Simulation summary

1. reaction Ru(EtCp)2* → Ru(cyclo[C(CH2CH3)CCHCHCH])(EtCp)* + H* on Ru(10-15) precovered with 5.9 NH per nm², 1.69 nm² cell: harmonic transition-state theory on optB88-vdW//rev-vdW-DF2 (remark: the same calculation in rev-vdW-DF2 missed its lab check on clean surfaces' barriers; the layer rearranges into a higher form than its reference, and a lower one may exist; the search may have missed a lower arrangement of the layer; the barrier may be too low, as DFT didn't follow the whole path; may be too fast, as any rise to the separated fragments isn't counted) log10 of the reactive sticking probability at 300 °C, assuming no blocking by the layer 0.0
2. HCOOH* decomposition to CHOH* + O* over Rh(111) in the presence of coadsorbed ethylcyclopentadienyl (EtCp) at 1.9 nm⁻², 1.57 nm² cell: harmonic transition-state theory on rev-vdW-DF2 (remark: this method missed its lab check on clean surfaces' barriers; any barrier to entering the layer is left out) log10 of the reactive sticking probability at 300 °C, assuming no blocking by the layer -6.4
3. reaction Ir(MeCp)(chd)* → Ir(chd)* + (MeCp)* on Ir(211) precovered with 7.7 NH per nm², 1.82 nm² cell, chd: 1,3-cyclohexadiene: harmonic transition-state theory on r2SCAN+rVV10//rev-vdW-DF2 (remark: the same calculation in rev-vdW-DF2 missed its lab check on clean surfaces' barriers; the barrier may be far too high, as the path may not begin at the reactant's lowest pose; may be too fast, as any rise to the separated fragments isn't counted) log10 of the reactive sticking probability at 300 °C, assuming no blocking by the layer 0.0
4. Ni(PF3)4* → Ni(PF3)3* + PF3* on CH3CH(CH2)CH3-precovered (1.8 nm⁻²) Al/Ni-terminated NiAl(110), 1.64 nm² cell: harmonic transition-state theory on RPBE//rev-vdW-DF2 (remark: only an estimate, as no saddle converged; may be too fast, as any rise to the separated fragments isn't counted) log10 of the reactive sticking probability at 300 °C, assuming no blocking by the layer -27.2
5. reaction Mo(PhEt)2* → Mo(PhEt)* + PhEt* on Mo(321) precovered with 7.8 H per nm², 1.67 nm² cell, PhEt: ethylbenzene: harmonic transition-state theory on optB88-vdW//rev-vdW-DF2 (remark: the same calculation in rev-vdW-DF2 missed its lab check on clean surfaces' barriers; any barrier to entering the layer is left out; DFT didn't follow the whole path; may be too fast, as any rise to the separated fragments isn't counted) log10 of the reactive sticking probability at 300 °C, assuming no blocking by the layer 0.0
6. elementary step SiH3CH3* → CH3* + SiH3* on the Si-terminated tetragonal WSi2(112) slab bearing 8.0 Cl per nm², 1.24 nm² cell: harmonic transition-state theory on optB88-vdW//rev-vdW-DF2 (remark: the same calculation in rev-vdW-DF2 missed its lab check on clean surfaces' barriers; the layer has a lower arrangement that the search missed; the surface itself rearranges; counts from the reactant's rearranged layer; the top may be too high, as its layer is in a higher form than the reactant's; may include a further rebuilding of the surface; only an estimate, as no saddle converged) log10 of the reactive sticking probability at 300 °C, assuming no blocking by the layer -29.4
7. reaction Si2Cl6* → 2 SiCl3* on Ni-terminated δ-Ni2Si(100) (axes b < a < c) precovered with 3.8 Cl per nm², 1.05 nm² cell: harmonic transition-state theory on optB88-vdW//rev-vdW-DF2 (remark: the same calculation in rev-vdW-DF2 missed its lab check on clean surfaces' barriers; the barrier may be too high, as the path starts above the reactants' lowest state; the surface itself rearranges; the layer rearranges into a higher form than its reference, and a lower one may exist; any barrier to entering the layer is left out; only an estimate, as no saddle converged; may be too fast, as any rise to the separated fragments isn't counted) log10 of the reactive sticking probability at 300 °C, assuming no blocking by the layer -0.1
8. SiH3CH3(ads) → CH3(ads) + SiH3(ads) on NiSi2(111) (Si termination, Cl precoverage 9.5 nm⁻²), 1.15 nm² cell: harmonic transition-state theory on r2SCAN+rVV10//rev-vdW-DF2 (remark: the same calculation in rev-vdW-DF2 missed its lab check on clean surfaces' barriers; the barrier may be too high, as the path starts above the reactants' lowest state; the surface itself rearranges; the layer rearranges into a higher form than its reference, and a lower one may exist) log10 of the reactive sticking probability at 300 °C, assuming no blocking by the layer -31.4
9. reaction Ru(acac)2(CO)2* → Ru(CH3C(O)CC(CH3)O)(acac)(CO)2* + H* on Al-terminated RuAl(100) precovered with 11.2 H per nm², 1.61 nm² cell, acac: acetylacetonate: harmonic transition-state theory on optB88-vdW//rev-vdW-DF2 (remark: the same calculation in rev-vdW-DF2 missed its lab check on clean surfaces' barriers; the barrier may be far too high, as the path may not begin at the reactant's lowest pose; any barrier to entering the layer is left out; may be too fast, as any rise to the separated fragments isn't counted) log10 of the reactive sticking probability at 300 °C, assuming no blocking by the layer 0.0
10. reaction Mo((CH3)3CN)2(N(CH3)2)2* → Mo((CH3)3CN)2(CH3NCH2)(N(CH3)2)* + H* on Si-terminated tetragonal MoSi2(112) precovered with 3.6 I per nm², 1.65 nm² cell: harmonic transition-state theory on optB88-vdW//rev-vdW-DF2 (remark: the same calculation in rev-vdW-DF2 missed its lab check on clean surfaces' barriers; any barrier to entering the layer is left out; may be too fast, as any rise to the separated fragments isn't counted) log10 of the reactive sticking probability at 300 °C, assuming no blocking by the layer -1.2
11. the reaction SiH3CH3* → SiH2CH3* + H* on Si-terminated NbSi2(10-12) precovered with 3.9 N(CH3)2 per nm², 1.53 nm² cell: harmonic transition-state theory on optB88-vdW//rev-vdW-DF2 (remark: the same calculation in rev-vdW-DF2 missed its lab check on clean surfaces' barriers; the layer rearranges into a higher form than its reference, and a lower one may exist; any barrier to entering the layer is left out) log10 of the reactive sticking probability at 300 °C, assuming no blocking by the layer -4.3
12. reaction SiHCl3* → SiHCl2* + Cl* on Co/Si-terminated CoSi(100) precovered with 1.9 (EtCp) per nm², 1.56 nm² cell: harmonic transition-state theory on rev-vdW-DF2 (remark: this method missed its lab check on clean surfaces' barriers; any barrier to entering the layer is left out; DFT didn't follow the whole path) log10 of the reactive sticking probability at 300 °C, assuming no blocking by the layer -1.0
13. Co(CO)3(NO)* → Co(CO)2(NO)* + CO* on CH3-precovered (4.4 nm⁻²) Al/Co-terminated CoAl(110), 0.91 nm² cell: harmonic transition-state theory on RPBE//rev-vdW-DF2 (remark: the saddle has no imaginary mode on a rigid slab; the layer rearranges into a higher form than its reference, and a lower one may exist; may be too fast, as any rise to the separated fragments isn't counted; further bonds break past the saddle) log10 of the reactive sticking probability at 300 °C, assuming no blocking by the layer -3.3
14. Si3H8* → SiH3SiH2SiH2* + H* on Si-terminated HfSi(210) (b < c < a): harmonic transition-state theory on rev-vdW-DF2 (remark: this method missed its lab check on barriers) log10 of the reaction probability per incident gas molecule at 300 °C 0.0
15. SiH2I2* dissociation into SiHI2* and H* on Si-terminated Mo3Si(110) with 5.9 preadsorbed I atoms per nm², 1.35 nm² cell: harmonic transition-state theory on RPBE//rev-vdW-DF2 (remark: the layer rearranges into a higher form than its reference, and a lower one may exist; any barrier to entering the layer is left out) log10 of the reactive sticking probability at 300 °C, assuming no blocking by the layer -24.9
16. reaction Pt(CH3)3(Cp)* → Pt(CH2)(CH3)2(Cp)* + H* on Si-terminated PtSi(011) (axes b < a < c) precovered with 5.7 I per nm², 1.58 nm² cell: harmonic transition-state theory on RPBE//rev-vdW-DF2 (remark: may be too fast, as any rise to the separated fragments isn't counted) log10 of the reactive sticking probability at 300 °C, assuming no blocking by the layer -35.9
17. reaction Sc(acac)3* → Sc(acac)2* + acac* on Al/Sc-terminated Al3Sc(111) precovered with 6.9 H per nm², 2.03 nm² cell, acac: acetylacetonate: harmonic transition-state theory on RPBE//rev-vdW-DF2 (remark: the search may have missed a lower arrangement of the layer; DFT didn't follow the whole path; may be too fast, as any rise to the separated fragments isn't counted) log10 of the reactive sticking probability at 300 °C, assuming no blocking by the layer -28.2
18. Co(CH2CHCH2)(CO)3(ads) → Co(CO)3(ads) + CH2CHCH2(ads) on CoSi2(111) (Si termination, H precoverage 8.1 nm⁻²), 1.49 nm² cell: harmonic transition-state theory on optB88-vdW//rev-vdW-DF2 (remark: the same calculation in rev-vdW-DF2 missed its lab check on clean surfaces' barriers; the layer has a lower arrangement that the search missed; a lower path may have been missed; any barrier to entering the layer is left out; may be too fast, as any rise to the separated fragments isn't counted) log10 of the reactive sticking probability at 300 °C, assuming no blocking by the layer 0.0
19. reaction AlH(CH3)2* → Al(CH3)2* + H* on Al-terminated γ-TiAl(110) precovered with 7.3 I per nm², 1.37 nm² cell: harmonic transition-state theory on optB88-vdW//rev-vdW-DF2 (remark: the same calculation in rev-vdW-DF2 missed its lab check on clean surfaces' barriers; the layer has a lower arrangement that the search missed; the surface itself rearranges; counts from the reactant's rearranged layer; the search may have missed a lower arrangement of the layer; may include a further rebuilding of the surface; the barrier may be too low, as DFT didn't follow the whole path; any barrier to entering the layer is left out) log10 of the reactive sticking probability at 300 °C, assuming no blocking by the layer -0.3
20. the reaction SiH2I2* → SiHI2* + H* on Si-terminated TaSi2(10-12) precovered with 6.5 I per nm², 1.53 nm² cell: harmonic transition-state theory on rev-vdW-DF2 (remark: this method missed its lab check on clean surfaces' barriers; the barrier may be far too high, as the path may not begin at the reactant's lowest pose; the surface itself rearranges; the search may have missed a lower arrangement of the layer; a lower path, on which other bonds change too, may exist; any barrier to entering the layer is left out) log10 of the reactive sticking probability at 300 °C, assuming no blocking by the layer -19.7
21. Si3H8* dissociating into SiH3SiH2SiH2* and H* on Ru/Si-terminated RuSi (CsCl type) (110) precovered with 3.1 PF3 per square nanometre, 0.97 nm² cell: harmonic transition-state theory on optB88-vdW//rev-vdW-DF2 (remark: the same calculation in rev-vdW-DF2 missed its lab check on clean surfaces' barriers) log10 of the reactive sticking probability at 300 °C, assuming no blocking by the layer 0.0
22. the reaction Cu(hfac)(cod)* → Cu(CF3C(O)CC(CF3)O)(cod)* + H* on Al-terminated θ-CuAl2(001) precovered with 1.6 hfac per nm², 1.83 nm² cell, cod: 1,5-cyclooctadiene, hfac: hexafluoroacetylacetonate: harmonic transition-state theory on rev-vdW-DF2 (remark: this method missed its lab check on clean surfaces' barriers; the surface itself rearranges; the layer rearranges into a higher form than its reference, and a lower one may exist; may be too fast, as any rise to the separated fragments isn't counted) log10 of the reactive sticking probability at 300 °C, assuming no blocking by the layer -2.6
23. H loss from SiH3N(CH3)2* to form SiH2N(CH3)2* and H* on the Si-terminated (111) facet of C54-type TiSi2 already bearing 5.9 I adatoms per nm², 1.36 nm² cell: harmonic transition-state theory on rev-vdW-DF2 (remark: this method missed its lab check on clean surfaces' barriers; the layer has a lower arrangement that the search missed; the saddle has no imaginary mode on a rigid slab; the surface itself rearranges; any barrier to entering the layer is left out; may be too fast, as any rise to the separated fragments isn't counted) log10 of the reactive sticking probability at 300 °C, assuming no blocking by the layer -9.2